PBEsol run on CrRh2Te4 (space group C2/m) finished: shortest distance from Rh to its first shell of neighbours = 2.632 Å, longest distance from Rh to its first shell of neighbours = 2.762 Å